Calculations on Ti2MnFe (space group P4/mmm) with SevenNet-0 (machine-learned potential) yield a formation energy per atom of -0.43 eV atom⁻¹.